Computed values

| formula | symmetry | theory | remark | result | observed |
|---|---|---|---|---|---|
| MnCaOSe | Cmc2_1 | HSE | - | electronic part of the relative permittivity (εel) 4.66; refr. index 2.16; birefringence 0.125; below-bandgap Fresnel reflectance 0.134; electronic dipole polarizability 10.2 Å³ per formula unit | - |
| Gd2Ti4O11 | C2/c | HSE | - | electronic part of the relative permittivity (εel) 4.58; refr. index 2.14; birefringence 0.110; below-bandgap Fresnel reflectance 0.132; electronic dipole polarizability 26.2 Å³ per formula unit | - |
| Mo2LaO7F | P2/c | r²SCAN | - | electronic part of the relative permittivity (εel) 3.52; ionic part of the relative permittivity 11.0; refr. index 1.88; birefringence 0.256; below-bandgap Fresnel reflectance 0.093; electronic dipole polarizability 19.7 Å³ per formula unit | - |
| GaInAg2O4 | P-3m1 | HSE | - | electronic part of the relative permittivity (εel) 4.85; refr. index 2.20; birefringence 0.070; below-bandgap Fresnel reflectance 0.141; electronic dipole polarizability 14.3 Å³ per formula unit | - |
| Sr5P3O12Br | P6_3/m | HSE | - | electronic part of the relative permittivity (εel) 2.82; refr. index 1.68; birefringence 0.009; below-bandgap Fresnel reflectance 0.064; electronic dipole polarizability 28.1 Å³ per formula unit | - |
| SrCu2O3 | Cmmm | HSE | - | electronic part of the relative permittivity (εel) 4.57; refr. index 2.14; birefringence 0.587; below-bandgap Fresnel reflectance 0.132; electronic dipole polarizability 10.3 Å³ per formula unit | - |
| K6Si2O7 | P2_1/c | HSE | - | electronic part of the relative permittivity (εel) 2.38; refr. index 1.54; birefringence 0.005; below-bandgap Fresnel reflectance 0.045; electronic dipole polarizability 19.1 Å³ per formula unit | - |
| In2SnO5 | Cmcm | r²SCAN | - | electronic part of the relative permittivity (εel) 3.89; ionic part of the relative permittivity 6.44; refr. index 1.97; birefringence 0.054; below-bandgap Fresnel reflectance 0.107; electronic dipole polarizability 13.3 Å³ per formula unit | - |
| wurtzite InAs | - | HSE | - | electronic part of the relative permittivity (εel) 11.3; refr. index 3.36; birefringence 0.049; below-bandgap Fresnel reflectance 0.292; electronic dipole polarizability 10.4 Å³ per formula unit | InAs (F-43m): refractive index 3.5 (at 4000 nm); InAs (phase not stated): electronic permittivity 12.3 (optical frequency) |
| xenotime-type DyAsO4 | - | HSE | - | electronic part of the relative permittivity (εel) 3.22; refr. index 1.79; birefringence 0.110; below-bandgap Fresnel reflectance 0.081; electronic dipole polarizability 7.95 Å³ per formula unit | - |
| ScY2LaSe6 | R3 | r²SCAN and r²SCAN+rVV10 | - | electronic part of the relative permittivity (εel) 6.79; ionic part of the relative permittivity 10.6; refr. index 2.61; birefringence 0.006; below-bandgap Fresnel reflectance 0.198; electronic dipole polarizability 44.8 Å³ per formula unit | - |
| ZnCsBP2O8 | P-1 | HSE | - | electronic part of the relative permittivity (εel) 2.41; refr. index 1.55; birefringence 0.017; below-bandgap Fresnel reflectance 0.047; electronic dipole polarizability 14.3 Å³ per formula unit | - |
| Sr4ZrN4 | P-1 | r²SCAN | - | electronic part of the relative permittivity (εel) 5.65; ionic part of the relative permittivity 10.6; refr. index 2.38; birefringence 0.077; below-bandgap Fresnel reflectance 0.166; electronic dipole polarizability 25.8 Å³ per formula unit | - |
| Nb2LaCsO7 | P4/mmm | r²SCAN | - | electronic part of the relative permittivity (εel) 4.25; ionic part of the relative permittivity 83.8; refr. index 2.06; birefringence 0.148; below-bandgap Fresnel reflectance 0.120; electronic dipole polarizability 21.5 Å³ per formula unit | - |
| Er3CuSiS7 | P63 | HSE | - | electronic part of the relative permittivity (εel) 6.53; refr. index 2.55; birefringence 0.044; below-bandgap Fresnel reflectance 0.191; electronic dipole polarizability 36.4 Å³ per formula unit | - |
| IrCs4O4 | C2/m | r²SCAN and HSE06 | - | electronic part of the relative permittivity (εel) 3.54; ionic part of the relative permittivity 6.27; refr. index 1.88; birefringence 0.219; below-bandgap Fresnel reflectance 0.094; electronic dipole polarizability 24.5 Å³ per formula unit | - |
| TaCuRb2S4 | Fddd | r²SCAN and r²SCAN+rVV10 | - | electronic part of the relative permittivity (εel) 4.02; ionic part of the relative permittivity 2.44; refr. index 2.00; birefringence 0.355; below-bandgap Fresnel reflectance 0.112; electronic dipole polarizability 26.3 Å³ per formula unit | - |
| TiCrLaO6 | P-31c | r²SCAN+U and HSE06 | has imaginary modes | electronic part of the relative permittivity (εel) 5.64; refr. index 2.38; birefringence 0.367; below-bandgap Fresnel reflectance 0.166; electronic dipole polarizability 16.5 Å³ per formula unit; maximum polar LO phonon wavenumber 783 cm-1 | - |
| NASICON-type RbTi2P3O12 | - | HSE | - | electronic part of the relative permittivity (εel) 3.32; refr. index 1.82; birefringence 0.042; below-bandgap Fresnel reflectance 0.085; electronic dipole polarizability 24.7 Å³ per formula unit | - |
| CaPO3F·2H2O | P-1 | r²SCAN and r²SCAN+rVV10 | - | electronic part of the relative permittivity (εel) 2.36; ionic part of the relative permittivity 3.31; refr. index 1.54; birefringence 0.044; below-bandgap Fresnel reflectance 0.045; electronic dipole polarizability 8.84 Å³ per formula unit | - |
| MgGeF4 | C2 | HSE | - | electronic part of the relative permittivity (εel) 2.35; refr. index 1.53; birefringence 0.047; below-bandgap Fresnel reflectance 0.044; electronic dipole polarizability 6.09 Å³ per formula unit | - |
| SrSn3Te4 | P4/mmm | r²SCAN and r²SCAN+rVV10 | has imaginary modes | electronic part of the relative permittivity (εel) 29.7; refr. index 5.45; birefringence 1.100; below-bandgap Fresnel reflectance 0.476; electronic dipole polarizability 57.5 Å³ per formula unit; maximum polar LO phonon wavenumber 160 cm-1 | - |
| La2OSeF2 | R-3m | HSE | - | electronic part of the relative permittivity (εel) 4.32; refr. index 2.08; birefringence 0.040; below-bandgap Fresnel reflectance 0.123; electronic dipole polarizability 13.9 Å³ per formula unit | - |
| UPbBa2O6 | Fm-3m | r²SCAN | has imaginary modes | electronic part of the relative permittivity (εel) 5.31; refr. index 2.30; birefringence 0.000; below-bandgap Fresnel reflectance 0.156; electronic dipole polarizability 25.3 Å³ per formula unit; maximum polar LO phonon wavenumber 647 cm-1 | - |
| CsK2Fe3(P2O7)2Cl | P-1 | r²SCAN+U and HSE06 | - | electronic part of the relative permittivity (εel) 2.63; ionic part of the relative permittivity 5.80; refr. index 1.62; birefringence 0.052; below-bandgap Fresnel reflectance 0.056; electronic dipole polarizability 31.5 Å³ per formula unit | - |
| Lu4Sr3O9 | R3 | HSE | - | electronic part of the relative permittivity (εel) 3.50; refr. index 1.87; birefringence 0.024; below-bandgap Fresnel reflectance 0.092; electronic dipole polarizability 26.6 Å³ per formula unit | - |
| GaInSr2O5 | Cmc2_1 | r²SCAN | - | electronic part of the relative permittivity (εel) 3.84; ionic part of the relative permittivity 8.93; refr. index 1.96; birefringence 0.077; below-bandgap Fresnel reflectance 0.105; electronic dipole polarizability 14.3 Å³ per formula unit | - |
| SrBOF3 | P21/c | HSE | - | electronic part of the relative permittivity (εel) 2.26; refr. index 1.50; birefringence 0.020; below-bandgap Fresnel reflectance 0.041; electronic dipole polarizability 4.90 Å³ per formula unit | - |
| NbCuO3 | R-3c | r²SCAN | has imaginary modes | electronic part of the relative permittivity (εel) 12.0; refr. index 3.47; birefringence 0.051; below-bandgap Fresnel reflectance 0.305; electronic dipole polarizability 10.3 Å³ per formula unit; maximum polar LO phonon wavenumber 662 cm-1 | - |
| Sn2PdFeNb2 | I-42d | r²SCAN | - | electronic part of the relative permittivity (εel) 24.5; ionic part of the relative permittivity 15.8; refr. index 4.95; birefringence 0.030; below-bandgap Fresnel reflectance 0.441; electronic dipole polarizability 23.8 Å³ per formula unit | - |
| SrMgFeP2O8 | P-1 | HSE | - | electronic part of the relative permittivity (εel) 2.80; refr. index 1.67; birefringence 0.032; below-bandgap Fresnel reflectance 0.064; electronic dipole polarizability 13.9 Å³ per formula unit | - |
| SrZr(AsO4)2 | C2/m | HSE | - | electronic part of the relative permittivity (εel) 2.98; refr. index 1.73; birefringence 0.020; below-bandgap Fresnel reflectance 0.071; electronic dipole polarizability 17.1 Å³ per formula unit | - |